Relaxed structures from a DFT study of these cases:
- C on O's site with added F near the interface of amorphous SiO2 on amorphous InGaZnO4
- C on O's site near the interface of amorphous SiO2 on amorphous InGaZnO4

They can include metastable forms and reference structures, such as a clean host or a free molecule. Learned potentials proposed many of the starting structures, and made any amorphous part.

A periodic cell (CFGa20In20O149Si35Zn20, charge +1), relaxed in r2SCAN:
246
Lattice="11 0 0 0 11 0 0 0 26.3236" pbc="T T T"
O 6.916 4.453 0.03
O 4.735 10.23 0.049
O 7.509 9.842 0.125
Si 9.173 10.051 0.203
O 6.659 1.823 0.382
O 4.633 3.732 0.523
Zn 0.483 5.676 0.514
O 1.499 7.413 0.472
Ga 6.206 0.098 0.738
Zn 8.751 2.183 0.716
O 2.189 2.427 0.711
O 2.048 10.361 0.785
In 5.446 5.745 0.932
O 9.564 5.926 0.867
O 9.993 8.906 1.019
O 9.24 0.372 1.151
O 6.597 7.5 1.326
Zn 3.003 3.812 1.949
In 8.738 7.391 1.927
Ga 0.833 8.641 1.882
In 2.015 0.914 2.217
O 9.113 3.311 2.218
O 1.121 4.737 2.174
O 4.323 5.276 2.646
O 6.346 10.778 2.554
Ga 10.798 3.581 2.865
O 2.38 8.155 2.883
Zn 6.163 8.779 2.901
Zn 8.372 10.731 2.911
O 10.701 7.412 3.061
O 6.08 2.748 3.157
O 0.771 10.178 3.176
O 3.617 10.794 3.221
O 0.557 1.981 3.265
O 3.255 2.47 3.433
O 8.188 8.836 3.365
Zn 7.943 2.614 3.56
Zn 3.609 6.874 3.564
Ga 5.572 4.402 3.757
In 5.097 1.072 3.873
O 7.05 5.513 3.862
Zn 0.79 5.984 3.88
Ga 2.425 9.641 3.988
O 8.807 1.01 4.236
O 5.148 7.859 4.21
O 10.493 4.493 4.512
In 10.854 0.637 4.715
In 9.804 8.309 4.758
O 2.42 6.109 4.937
Ga 2.729 2.159 5.194
Zn 6.549 6.96 5.235
In 8.561 4.962 5.287
O 1.877 0.535 5.409
O 4.848 4.549 5.449
O 6.75 0.118 5.549
O 7.418 3.199 5.574
O 8.476 7.002 5.69
O 2.757 8.947 5.667
O 4.452 1.726 5.832
O 10.353 9.938 5.813
O 0.113 7.085 6.008
Zn 4.764 8.935 6.016
C 6.47 9.988 5.999
O 2.019 3.527 6.267
Ga 3.239 4.998 6.276
O 10.356 1.912 6.388
Zn 0.029 3.737 6.405
Ga 1.856 7.486 6.434
In 8.278 1.469 6.456
Ga 5.755 3.515 6.761
O 6.013 7.604 7.04
O 9.517 4.858 7.234
In 2.107 10.5 7.257
O 2.918 6.359 7.452
Ga 10.006 6.686 7.483
O 6.254 1.816 7.63
Ga 7.375 8.918 7.574
Ga 4.6 0.955 7.687
O 6.679 4.898 7.665
Zn 10.319 9.661 7.745
O 4.253 10.129 7.655
O 4.118 3.913 7.892
F 8.549 10.85 7.867
O 1.469 8.63 8.035
O 2.831 1.329 8.108
O 9.093 8.197 8.086
Ga 2.476 3.081 8.413
O 0.449 0.023 8.517
Zn 10.504 1.691 8.453
O 8.633 2.34 8.479
Ga 8.028 4.091 8.62
Zn 5.721 6.549 8.577
O 0.634 3.372 8.698
O 0.309 6.281 8.795
Ga 6.833 1.528 9.447
In 2.264 7.037 9.384
O 6.855 9.232 9.371
O 4.298 7.676 9.558
O 5.052 0.765 9.703
Ga 10.805 4.755 9.657
In 4.788 9.641 9.78
O 6.665 3.356 9.94
Zn 4.854 4.104 9.87
O 8.97 4.995 9.925
Zn 0.972 9.782 10.093
O 3.14 3.062 10.229
O 6.274 6.176 10.479
O 3.483 5.571 10.556
In 8.336 9.67 10.77
O 2.863 10.18 10.766
O 10.281 10.406 10.823
O 7.699 0.76 10.86
In 3.179 1.18 11.009
O 1.382 8.077 11.073
Ga 7.944 5.907 11.232
O 0.552 5.038 11.316
O 9.785 2.599 11.398
Ga 4.723 6.767 11.354
Zn 2.369 4.299 11.518
O 8.982 7.37 11.618
Ga 10.558 0.963 11.818
In 7.751 2.736 11.828
O 1.274 1.633 11.953
O 4.757 8.555 12.046
O 5.704 2.554 12.336
In 0.137 6.97 12.341
Zn 10.597 3.9 12.619
O 7.605 4.715 12.591
O 7.537 9.521 12.697
In 2.699 8.987 12.757
O 3.608 1.162 13.082
O 4.544 5.767 13.078
O 9.915 0.11 13.388
O 2.429 4.207 13.447
O 2.174 6.914 13.374
Si 5.12 1.591 13.543
Zn 8.502 7.995 13.498
Ga 5.75 9.262 13.52
Zn 7.911 0.247 13.587
O 10.232 5.561 13.635
O 5.939 0.183 13.654
O 10.394 8.454 13.678
O 1.355 10.227 13.754
In 5.957 4.285 13.905
Si 3.086 5.661 13.894
In 1.879 2.057 13.994
O 8.204 2.14 13.966
O 10.838 2.722 14.133
Si 10.819 9.948 14.139
O 6.682 7.859 14.389
O 4.063 9.266 14.506
O 5.128 2.592 14.784
Si 9.436 2.59 14.954
Si 9.739 5.502 15.179
O 8.652 6.706 15.412
O 9.046 4.075 15.488
O 6.326 5.403 15.518
O 3.385 5.679 15.479
Si 7.005 6.818 15.615
O 10.343 10.088 15.694
O 2.098 2.08 15.969
O 0.014 5.695 16.137
Si 4.023 9.743 16.079
O 9.669 1.597 16.202
O 5.354 10.637 16.266
O 2.712 10.576 16.5
O 7.873 10.781 16.502
Si 9.472 0.054 16.654
O 4.388 3.777 17.047
Si 3.57 5.147 17.006
O 6.625 7.492 17.029
Si 2.448 1.063 17.142
O 4.172 8.502 17.09
Si 6.483 0.217 17.245
O 6.302 1.819 17.383
O 2.076 4.972 17.63
Si 0.557 5.524 17.637
Si 4.956 2.566 17.924
O 4.438 6.146 17.947
Si 5.226 7.543 17.854
O 3.773 1.463 18.007
O 1.242 1.018 18.22
O 9.921 10.809 18.177
O 0.536 7.007 18.296
O 10.581 4.551 18.5
O 6.392 10.574 18.73
Si 10.905 0.752 19.059
O 10.033 2.093 19.342
O 5.686 8.1 19.313
O 5.361 3.136 19.397
O 2.575 8.075 19.648
Si 1.109 7.387 19.744
Si 10.338 3.605 19.787
Si 5.807 9.623 19.887
O 4.286 9.97 20.347
O 3.128 4.104 20.37
O 0.289 0.05 20.457
O 0.122 8.419 20.506
Si 4.7 3.898 20.637
O 1.257 6.039 20.615
O 0.668 3.508 20.693
O 9.143 4.203 20.746
O 5.301 5.388 20.878
Si 3.306 8.812 20.898
Si 1.775 4.592 21.078
O 6.678 9.754 21.233
Si 0.585 9.739 21.337
O 2.146 9.553 21.749
O 4.069 7.667 21.786
O 4.91 3.039 21.997
Si 5.045 6.416 22.096
Si 8.811 3.994 22.311
O 7.489 3.104 22.512
O 6.523 6.966 22.458
O 1.969 4.681 22.672
O 10.793 9.85 22.723
Si 6.697 10.376 22.741
O 6.024 0.851 22.806
Si 6.066 2.446 22.948
O 10.104 3.346 23.031
O 8.278 10.659 23.016
O 8.566 5.426 23.167
O 8.903 8.1 23.199
O 4.411 5.55 23.353
Si 7.828 6.913 23.368
Si 9.415 9.635 23.48
O 6.067 9.385 23.83
Si 2.964 4.986 23.886
O 5.77 2.879 24.488
Si 10.574 3.28 24.584
O 2.98 3.596 24.745
O 0.754 2.207 24.81
O 2.376 6.233 24.757
O 7.428 6.857 24.953
O 9.736 9.999 25.032
O 3.011 0.831 25.117
O 2.852 8.991 25.075
O 10.908 4.772 25.159
Si 2.272 2.276 25.413
O 9.165 2.961 25.37
In 8.707 5.128 25.547
In 6.044 8.427 25.625
Si 2.737 7.487 25.716
Si 3.13 10.388 25.9
Si 5.926 3.159 26.064
O 4.303 7.202 26.209

A periodic cell (CFGa20In20O149Si35Zn20, charge +5), relaxed in r2SCAN:
246
Lattice="11 0 0 0 11 0 0 0 26.3236" pbc="T T T"
O 6.831 1.506 0.012
Si 9.604 10.028 0.002
O 6.569 4.256 0.124
Ga 6.3 10.707 0.148
O 7.982 9.782 0.247
O 4.464 10.204 0.275
Zn 8.735 1.89 0.481
Zn 0.347 5.746 0.493
O 1.648 7.243 0.526
O 10.03 0.473 0.63
O 4.532 2.647 0.635
O 1.802 2.389 0.747
O 1.786 10.204 0.723
In 5.363 5.742 0.944
O 6.556 7.423 0.887
O 10.311 8.866 0.896
O 9.448 5.878 1.142
In 8.601 7.696 1.384
In 0.847 0.795 1.698
Ga 1.044 8.595 1.789
Zn 2.637 3.817 1.939
O 9.073 2.994 2.036
O 6.105 10.819 2.092
O 0.93 4.749 2.161
In 4.747 1.559 2.446
Zn 4.543 9.527 2.523
O 4.222 5.376 2.574
Ga 10.54 3.686 2.815
O 2.689 8.594 2.763
O 6.109 3.032 2.931
O 0.061 7.532 3.069
O 3.518 0.087 3.166
O 8.3 8.627 3.185
O 0.566 10.306 3.223
Zn 7.607 10.479 3.213
O 0.534 2.145 3.413
O 3.372 2.88 3.448
Zn 7.861 2.553 3.482
Zn 3.483 7.019 3.604
Ga 5.435 4.486 3.79
Zn 0.67 5.91 3.886
O 6.922 5.726 3.967
Zn 6.747 7.643 4.039
Ga 2.28 10.064 4.064
O 8.567 0.836 4.22
O 4.949 8.208 4.155
O 10.147 4.632 4.39
Ga 2.113 2.318 4.607
In 10.001 8.432 4.572
In 10.65 0.631 4.78
O 2.294 6.203 4.868
O 6.574 10.2 4.969
O 1.851 0.635 5.346
O 7.376 3.21 5.34
O 4.688 4.536 5.438
In 8.242 5.045 5.396
O 7.85 8.458 5.625
O 2.492 9.029 5.608
O 1.693 3.623 5.84
C 7.313 9.622 5.803
O 10.357 9.918 5.888
O 10.89 7.052 6.082
Zn 4.712 8.641 6.133
Zn 10.804 3.79 6.223
Ga 2.995 4.952 6.206
In 7.952 1.455 6.318
O 10.114 1.966 6.289
Ga 1.696 7.53 6.393
Ga 5.46 3.587 6.841
O 5.854 1.789 6.961
O 7.518 10.194 6.957
O 9.362 4.898 7.135
O 2.841 6.422 7.343
O 6.051 7.678 7.284
In 2.172 10.515 7.251
O 4.261 10.033 7.405
O 3.777 3.902 7.688
O 6.593 4.767 7.702
Ga 10.174 6.486 7.789
Zn 10.385 9.523 7.816
Ga 4.834 0.669 7.967
Ga 7.449 8.538 8.115
O 1.361 8.563 8.102
O 9.218 8.007 8.239
Zn 10.515 1.65 8.266
O 8.489 2.098 8.309
O 0.487 0.015 8.401
O 3.082 1.184 8.392
Zn 5.54 6.362 8.61
Ga 2.573 2.95 8.667
Ga 7.91 3.905 8.69
O 0.735 3.142 8.806
O 0.364 5.864 9.006
F 8.589 10.636 9.042
In 2.241 6.875 9.391
O 5.726 0.345 9.555
O 4.297 7.568 9.618
Ga 7.445 1.119 9.681
O 8.904 4.952 9.848
O 6.982 8.702 9.877
O 6.875 2.973 9.981
Ga 10.727 4.256 10.037
Zn 1.126 9.631 10.052
In 4.998 9.41 10.161
O 3.393 2.977 10.401
O 6.116 5.739 10.543
Zn 5.232 3.719 10.721
O 3.325 5.557 10.66
O 3.035 10.093 10.793
O 10.507 10.246 10.845
O 9.9 2.658 10.927
In 8.639 9.36 11.016
In 2.996 1.083 11.068
O 1.488 7.999 11.12
Ga 7.894 5.855 11.205
O 8.147 0.739 11.351
Ga 4.652 6.611 11.422
O 0.56 4.899 11.546
Ga 10.451 0.956 11.604
Zn 2.434 4.22 11.634
O 8.996 7.248 11.648
O 1.196 1.546 11.969
In 8.012 2.844 11.954
O 4.818 8.417 12.161
O 5.763 2.567 12.284
In 0.169 6.904 12.311
O 7.606 4.752 12.658
O 7.617 9.379 12.846
In 2.755 8.9 12.904
O 3.631 1.163 13.056
O 4.57 5.65 13.145
O 9.973 0.156 13.281
Zn 7.933 0.261 13.407
Zn 0.371 4.137 13.373
O 5.955 0.145 13.542
Si 5.158 1.574 13.492
O 2.221 6.93 13.493
O 10.424 8.471 13.516
O 2.359 4.278 13.573
Zn 8.556 7.856 13.705
Ga 5.832 9.205 13.656
O 10.249 5.661 13.784
O 1.361 10.239 13.853
O 8.252 2.156 13.973
Si 3.13 5.67 14.007
In 1.738 1.418 14.067
In 6.06 4.278 14.105
Si 10.755 9.949 14.061
O 10.892 2.568 14.249
O 6.708 7.817 14.584
O 4.136 9.272 14.613
O 5.293 2.514 14.767
Si 9.451 2.536 15.028
Si 9.778 5.506 15.331
O 9.112 4.044 15.541
O 3.505 5.722 15.566
O 8.715 6.722 15.603
O 10.136 9.998 15.554
O 6.437 5.378 15.705
O 2.42 2.044 15.816
Si 7.056 6.819 15.835
O 9.581 1.485 16.234
O 0.124 5.611 16.192
Si 4.106 9.719 16.216
O 5.44 10.6 16.438
O 2.795 10.576 16.587
Si 9.467 10.932 16.703
O 7.902 10.63 16.899
O 4.568 3.772 17.003
Si 2.606 1.127 17.112
Si 3.683 5.104 17.067
O 6.663 7.47 17.249
O 4.21 8.467 17.22
Si 6.505 0.16 17.52
O 6.402 1.778 17.582
O 2.193 4.798 17.634
Si 0.673 5.332 17.68
O 1.299 1.253 18.035
Si 5.064 2.609 17.991
Si 5.238 7.515 18.036
O 3.862 1.526 18.065
O 4.473 6.099 18.082
O 10.251 10.608 18.061
O 10.684 4.282 18.413
O 0.622 6.766 18.421
Si 0.129 0.646 18.929
O 6.283 10.583 19.037
O 10.106 1.828 19.347
O 5.374 3.317 19.426
O 5.64 8.07 19.518
Si 10.403 3.361 19.707
Si 1.058 7.215 19.889
O 2.566 7.835 19.884
Si 5.688 9.577 20.142
O 0.768 10.908 20.203
O 3.151 4.385 20.449
O 9.118 3.92 20.54
O 0.059 8.347 20.463
O 0.733 3.349 20.637
O 4.147 9.876 20.559
Si 4.704 4.037 20.677
O 1.038 5.939 20.89
O 5.44 5.454 21.1
Si 3.207 8.684 21.105
Si 1.71 4.499 21.155
Si 0.582 9.687 21.213
O 6.466 9.623 21.599
O 1.996 9.345 21.946
O 4.819 3.061 21.968
Si 8.733 3.969 22.089
O 4.024 7.639 22.073
Si 4.977 6.377 22.327
O 10.521 10.105 22.327
O 7.421 3.11 22.486
O 8.457 5.526 22.517
O 5.905 0.895 22.843
O 1.909 4.349 22.759
Si 5.982 2.498 22.909
O 10.022 3.491 22.95
O 8.782 8.172 22.999
Si 6.62 10.477 22.97
O 6.316 7.051 23.072
O 8.188 10.734 23.242
Si 7.969 6.822 23.271
Si 9.383 9.662 23.317
O 4.303 5.415 23.469
Si 2.827 4.898 23.935
O 5.628 2.905 24.445
O 6.092 9.809 24.437
Si 10.458 3.373 24.489
O 2.157 6.246 24.576
O 0.65 2.301 24.709
O 10.007 9.754 24.809
O 7.892 6.641 24.911
O 2.883 3.672 25.034
O 2.773 8.934 25.049
O 2.785 0.797 25.194
O 10.714 4.817 25.218
In 6.042 7.897 25.174
O 9.04 2.962 25.258
Si 2.102 2.28 25.448
Si 2.678 7.395 25.578
In 8.562 4.902 25.914
O 4.256 6.98 25.94
Si 2.968 10.328 25.909
Si 5.838 2.806 26.023

A periodic cell (CFGa20In20O149Si35Zn20, charge +5), relaxed in r2SCAN:
246
Lattice="11 0 0 0 11 0 0 0 26.3236" pbc="T T T"
O 6.733 1.543 0.029
O 7.88 9.832 0.101
Ga 6.235 10.729 0.128
Zn 8.659 1.837 0.245
O 6.552 4.269 0.31
Zn 0.411 5.734 0.419
O 4.334 10.336 0.377
O 9.935 0.449 0.453
O 1.705 2.388 0.638
O 1.616 7.289 0.6
O 4.47 2.653 0.734
O 1.698 10.265 0.715
O 6.838 7.436 0.895
O 10.207 8.876 0.882
O 9.527 5.784 1.205
In 5.641 5.878 1.372
In 0.643 0.872 1.573
In 8.796 7.6 1.744
O 9.052 3.02 1.796
Zn 2.723 3.781 1.762
Ga 0.899 8.653 1.789
O 0.966 4.732 2.108
O 6.073 10.797 2.069
Zn 4.434 9.42 2.286
In 4.63 1.374 2.476
O 4.04 5.238 2.497
Ga 10.475 3.758 2.657
O 2.517 8.605 2.754
Zn 7.782 2.514 3.091
O 10.82 7.55 3.073
O 0.463 10.372 3.079
O 5.961 2.754 3.223
O 0.34 2.158 3.318
O 3.217 2.701 3.335
Zn 7.449 10.494 3.349
O 6.668 5.583 3.39
O 8.184 8.726 3.358
Zn 3.396 6.964 3.472
O 3.764 10.807 3.606
Ga 5.253 4.347 3.748
Zn 0.673 5.943 3.741
O 4.936 8.136 3.779
Ga 2.084 10.079 3.988
O 8.424 0.99 4.128
Zn 6.686 7.517 4.134
O 10.084 4.66 4.266
Ga 1.901 2.327 4.495
In 10.467 0.557 4.696
O 2.248 6.226 4.816
In 9.761 8.169 4.809
O 6.353 10.115 5.114
O 1.652 0.65 5.244
In 8.23 5.175 5.199
Zn 4.436 9.52 5.217
O 4.63 4.645 5.421
O 8.055 7.142 5.476
O 2.382 9.057 5.537
O 7.142 3.534 5.568
O 1.592 3.643 5.733
O 10.417 9.807 5.795
Zn 10.713 3.854 6.098
In 7.925 1.726 6.214
O 10.063 2.017 6.167
Ga 2.916 4.907 6.165
O 10.973 6.96 6.19
C 6.946 9.907 6.222
Ga 1.754 7.505 6.327
O 7.902 10.631 6.621
Ga 5.524 3.73 6.803
O 4.172 10.447 6.913
O 6.563 8.917 6.973
O 5.902 1.932 7.109
O 9.316 4.814 7.201
In 2.132 10.607 7.159
O 2.705 6.314 7.346
O 3.728 3.823 7.599
Zn 10.544 9.481 7.725
Ga 10.201 6.384 7.819
Ga 4.806 0.771 7.961
O 6.463 4.888 7.957
Zn 10.525 1.73 8.131
O 9.359 8.007 8.233
O 1.478 8.665 8.158
O 0.465 0.094 8.282
O 8.533 2.11 8.312
Ga 7.742 8.781 8.397
Ga 7.982 3.972 8.649
O 3.101 1.171 8.677
Ga 2.601 2.987 8.729
O 0.766 3.14 8.857
Zn 5.458 6.211 8.904
F 8.503 10.453 8.978
O 0.392 5.907 9.114
O 4.398 7.731 9.111
O 5.798 0.207 9.432
In 2.332 6.959 9.355
Ga 7.443 1.138 9.622
O 8.944 4.937 9.931
O 6.947 2.979 9.989
Zn 1.202 9.611 10.031
Ga 10.786 4.269 10.066
O 7.065 8.553 10.054
In 5.069 9.315 10.222
O 3.462 3.105 10.463
O 3.492 5.795 10.73
O 10.556 10.264 10.745
Zn 5.332 3.663 10.774
O 6.176 5.74 10.778
O 3.154 10.06 10.891
In 3.073 1.101 11.002
O 9.972 2.655 11.008
O 1.558 8.016 11.158
In 8.733 9.369 11.19
O 8.146 0.664 11.28
Ga 7.994 5.823 11.32
Ga 10.555 0.948 11.566
Zn 2.558 4.386 11.649
O 0.656 4.893 11.572
O 9.076 7.235 11.745
Ga 4.807 6.506 11.808
O 1.285 1.498 11.948
In 8.077 2.792 11.938
O 4.909 8.338 12.209
O 5.862 2.517 12.317
In 0.248 6.89 12.323
O 7.716 4.68 12.75
In 2.794 8.909 12.911
O 3.693 1.17 13.018
O 7.709 9.346 13.002
O 10.016 0.113 13.208
Zn 7.973 0.254 13.439
Zn 0.411 4.091 13.354
O 4.658 5.521 13.373
O 5.992 0.091 13.523
Si 5.212 1.529 13.497
O 2.347 6.901 13.508
O 10.517 8.46 13.537
O 2.396 4.261 13.606
Ga 5.898 9.169 13.741
O 10.325 5.647 13.804
Zn 8.655 7.812 13.822
O 1.406 10.252 13.896
In 1.822 1.423 14.044
O 8.288 2.118 13.991
Si 3.158 5.62 14.133
Si 10.8 9.954 14.064
O 10.935 2.525 14.242
In 6.252 4.144 14.251
O 6.723 7.734 14.639
O 4.182 9.255 14.634
O 5.351 2.419 14.807
Si 9.504 2.505 15.031
Si 9.841 5.466 15.341
O 9.14 4.015 15.52
O 10.09 10.006 15.519
O 8.767 6.682 15.631
O 3.45 5.726 15.697
O 2.475 2.013 15.815
O 6.499 5.317 15.82
Si 7.099 6.77 15.908
O 0.187 5.526 16.201
Si 4.148 9.698 16.244
O 9.616 1.475 16.252
O 5.476 10.594 16.459
O 2.828 10.542 16.607
Si 9.481 10.923 16.719
O 7.921 10.646 16.971
Si 2.637 1.098 17.117
O 4.566 3.763 17.068
Si 3.685 5.098 17.182
O 4.272 8.442 17.237
O 6.715 7.436 17.317
Si 6.511 0.169 17.57
O 6.411 1.788 17.632
Si 0.674 5.306 17.724
O 2.203 4.794 17.77
O 1.324 1.243 18.025
O 10.311 10.571 18.039
O 3.88 1.488 18.086
Si 5.06 2.595 18.056
Si 5.281 7.507 18.097
O 4.507 6.094 18.166
O 10.673 4.258 18.432
O 0.559 6.772 18.393
Si 0.162 0.623 18.921
O 6.247 10.598 19.08
O 10.128 1.793 19.331
O 5.325 3.279 19.506
O 5.652 8.093 19.572
Si 10.379 3.328 19.72
Si 0.99 7.23 19.864
O 2.495 7.855 19.859
Si 5.632 9.606 20.192
O 0.788 10.892 20.202
O 10.987 8.357 20.438
O 9.036 3.835 20.482
O 3.104 4.362 20.52
O 4.072 9.872 20.55
O 0.682 3.357 20.69
Si 4.657 4.017 20.753
O 0.975 5.945 20.847
O 5.395 5.442 21.128
Si 3.133 8.678 21.102
Si 1.651 4.527 21.194
Si 0.517 9.682 21.211
O 6.36 9.702 21.665
Si 8.653 3.978 22.027
O 3.954 7.625 22.045
O 1.915 9.312 21.961
O 4.771 3.056 22.055
O 8.335 5.549 22.323
Si 4.936 6.395 22.338
O 10.409 10.128 22.27
O 7.375 3.102 22.496
O 1.833 4.491 22.806
O 9.978 3.603 22.879
O 8.728 8.137 22.919
O 5.862 0.935 23.05
Si 5.947 2.542 23.016
O 6.264 7.092 23.058
Si 6.526 10.483 23.079
Si 7.908 6.79 23.191
Si 9.317 9.612 23.288
O 8.107 10.673 23.34
O 4.284 5.442 23.493
Si 2.83 4.901 23.981
Si 10.404 3.434 24.413
O 5.633 3.056 24.531
O 5.953 9.774 24.505
O 0.572 2.32 24.595
O 2.256 6.187 24.803
O 7.879 6.53 24.816
O 9.988 9.609 24.762
O 2.88 3.584 24.957
O 2.693 0.767 25.104
O 8.966 3.025 25.138
O 2.789 8.909 25.119
O 10.69 4.834 25.197
Si 2.013 2.251 25.347
In 6.152 7.841 25.262
Si 2.769 7.396 25.749
Si 2.875 10.346 25.903
In 8.528 4.903 25.986
Si 5.771 2.887 26.12
O 4.345 7.085 26.204
Si 9.486 9.969 26.237

A periodic cell (CFGa20In20O149Si35Zn20, charge +5), relaxed in HSE06:
246
Lattice="11 0 0 0 11 0 0 0 26.3236" pbc="T T T"
O 6.742 1.533 0.022
Ga 6.251 10.719 0.137
O 7.939 9.86 0.194
O 6.487 4.273 0.265
O 4.349 10.321 0.32
Zn 8.627 1.933 0.425
O 9.955 0.55 0.488
Zn 0.237 5.816 0.48
O 1.53 7.308 0.542
O 1.69 2.417 0.648
O 4.46 2.594 0.706
O 1.722 10.296 0.719
O 6.54 7.589 0.804
O 10.218 8.965 0.92
O 9.338 6.028 1.103
In 5.536 5.877 1.28
In 8.514 7.841 1.458
In 0.689 0.879 1.591
Zn 2.615 3.815 1.783
Ga 0.891 8.643 1.8
O 8.955 3.097 1.976
O 0.833 4.738 2.108
O 6.055 10.797 2.069
Zn 4.453 9.421 2.273
O 3.93 5.246 2.437
In 4.615 1.384 2.458
O 2.543 8.62 2.713
Ga 10.452 3.704 2.778
O 10.947 7.568 3.108
O 0.492 10.395 3.092
O 5.882 2.773 3.231
O 6.516 5.617 3.21
O 3.165 2.685 3.303
O 8.152 8.719 3.273
O 0.349 2.132 3.36
Zn 7.726 2.651 3.377
Zn 7.433 10.51 3.375
Zn 3.385 6.984 3.457
O 3.768 10.818 3.605
Ga 5.172 4.382 3.667
Zn 0.679 5.925 3.758
O 4.925 8.139 3.788
Zn 6.681 7.441 4.032
Ga 2.105 10.061 3.977
O 8.422 0.976 4.192
O 10.144 4.641 4.377
Ga 1.928 2.286 4.528
In 10.477 0.538 4.703
In 9.749 8.151 4.683
O 2.276 6.199 4.823
O 6.401 10.034 5.143
Zn 4.459 9.519 5.193
O 1.662 0.62 5.273
O 7.283 3.487 5.444
O 4.665 4.621 5.401
In 8.35 5.173 5.404
O 8.07 7.112 5.37
O 2.381 9.048 5.536
O 10.299 9.78 5.745
O 1.673 3.596 5.785
O 10.107 1.976 6.21
Zn 10.797 3.796 6.163
Ga 2.963 4.903 6.173
O 10.973 6.998 6.208
In 7.977 1.687 6.261
Ga 1.77 7.476 6.295
C 6.949 9.846 6.264
O 7.825 10.623 6.728
Ga 5.551 3.723 6.773
O 4.21 10.452 6.896
O 6.615 8.831 6.992
O 5.937 1.946 7.065
In 2.182 10.583 7.165
O 9.401 4.804 7.274
O 2.713 6.308 7.344
O 3.794 3.851 7.63
Zn 10.592 9.426 7.63
Ga 4.851 0.776 7.936
O 6.55 4.868 7.891
Ga 10.273 6.406 7.854
Zn 10.572 1.683 8.171
O 1.517 8.649 8.168
O 0.502 0.035 8.274
O 8.56 2.101 8.337
O 9.391 8.001 8.267
Ga 7.798 8.822 8.421
O 3.152 1.178 8.661
Ga 2.648 2.985 8.726
Ga 8.015 3.943 8.694
O 0.808 3.127 8.87
Zn 5.524 6.193 8.883
F 8.572 10.471 9.018
O 0.441 5.895 9.146
O 4.449 7.709 9.125
O 5.838 0.195 9.397
In 2.378 6.96 9.351
Ga 7.471 1.119 9.645
O 6.963 2.964 9.996
O 8.976 4.906 9.966
Zn 1.177 9.586 10.011
Ga 10.822 4.25 10.088
O 7.1 8.599 10.068
In 5.096 9.309 10.216
O 3.472 3.088 10.474
O 3.514 5.793 10.731
Zn 5.346 3.625 10.794
O 6.21 5.745 10.76
O 10.566 10.25 10.79
O 3.203 10.06 10.893
In 3.087 1.089 11.01
O 9.995 2.622 11.011
O 1.578 8.012 11.164
In 8.751 9.361 11.227
O 8.154 0.661 11.306
Ga 8.02 5.81 11.332
Ga 10.577 0.93 11.603
Zn 2.572 4.396 11.65
O 0.667 4.884 11.6
Ga 4.836 6.505 11.79
O 9.091 7.225 11.756
In 8.109 2.779 11.945
O 1.311 1.46 11.962
O 4.934 8.331 12.205
O 5.892 2.485 12.312
In 0.259 6.888 12.318
O 7.712 4.656 12.741
In 2.816 8.898 12.898
O 3.714 1.176 13.017
O 7.727 9.34 13.027
O 10.039 0.101 13.243
Zn 0.474 4.12 13.421
O 4.693 5.53 13.364
O 6.003 0.082 13.543
Zn 7.983 0.25 13.461
Si 5.233 1.52 13.496
O 2.384 6.906 13.508
O 10.536 8.45 13.545
O 2.442 4.277 13.608
Ga 5.911 9.157 13.749
O 10.342 5.652 13.817
Zn 8.677 7.816 13.856
O 1.428 10.227 13.898
In 1.841 1.383 14.046
O 8.325 2.115 13.985
Si 3.2 5.633 14.131
Si 10.825 9.936 14.083
O 10.968 2.52 14.237
In 6.265 4.146 14.248
O 4.194 9.248 14.63
O 6.737 7.729 14.659
O 5.375 2.428 14.791
Si 9.539 2.495 15.023
Si 9.851 5.46 15.348
O 9.172 4.001 15.518
O 10.129 9.985 15.543
O 8.776 6.669 15.638
O 3.48 5.722 15.695
O 2.468 1.958 15.82
O 6.524 5.302 15.816
Si 7.111 6.755 15.916
O 9.643 1.459 16.235
O 0.19 5.531 16.208
Si 4.158 9.676 16.242
O 5.476 10.579 16.465
O 2.836 10.503 16.622
Si 9.489 10.916 16.716
O 7.923 10.654 16.929
Si 2.634 1.057 17.127
O 4.544 3.749 17.08
Si 3.685 5.096 17.184
O 4.299 8.412 17.217
O 6.735 7.406 17.331
Si 6.519 0.161 17.558
O 6.4 1.776 17.624
Si 0.668 5.33 17.732
O 2.196 4.821 17.764
O 1.323 1.2 18.034
O 3.875 1.464 18.085
Si 5.048 2.574 18.054
Si 5.297 7.488 18.095
O 10.277 10.58 18.061
O 4.516 6.082 18.165
O 0.552 6.8 18.384
O 10.659 4.301 18.452
Si 0.134 0.638 18.929
O 6.287 10.583 19.067
O 10.112 1.829 19.298
O 5.322 3.245 19.504
O 5.662 8.089 19.562
Si 10.349 3.354 19.724
Si 0.998 7.25 19.85
O 2.486 7.904 19.818
Si 5.658 9.601 20.178
O 0.727 10.923 20.229
O 10.993 8.36 20.446
O 9.018 3.85 20.509
O 3.083 4.302 20.481
O 4.1 9.883 20.526
O 0.643 3.369 20.695
Si 4.633 3.982 20.737
O 1.022 5.955 20.814
O 5.349 5.42 21.1
Si 3.137 8.707 21.062
Si 1.646 4.516 21.169
Si 0.513 9.688 21.216
O 6.38 9.692 21.649
O 1.934 9.348 21.93
O 4.747 3.042 22.047
O 3.929 7.626 21.994
Si 8.627 3.993 22.052
Si 4.892 6.388 22.289
O 10.425 10.088 22.304
O 8.317 5.568 22.352
O 7.341 3.125 22.501
O 1.828 4.465 22.772
O 9.92 3.6 22.935
O 5.862 0.924 22.997
Si 5.924 2.528 23.003
O 6.219 7.106 22.992
O 8.709 8.144 23.001
Si 6.545 10.487 23.053
Si 7.857 6.806 23.208
Si 9.315 9.624 23.319
O 8.12 10.697 23.309
O 4.239 5.471 23.471
Si 2.776 4.94 23.957
O 5.593 3.007 24.517
Si 10.357 3.456 24.47
O 6.002 9.777 24.485
O 0.549 2.368 24.626
O 2.14 6.258 24.668
O 7.722 6.536 24.818
O 9.986 9.694 24.789
O 2.834 3.655 24.976
O 2.674 0.812 25.11
In 5.911 7.814 25.131
O 2.737 8.948 25.091
O 8.947 3.04 25.235
O 10.616 4.874 25.222
Si 1.997 2.297 25.358
Si 2.646 7.416 25.67
Si 2.872 10.378 25.888
In 8.454 4.942 25.965
Si 5.753 2.854 26.104
O 4.2 7.019 26.095
Si 9.538 10.074 26.269
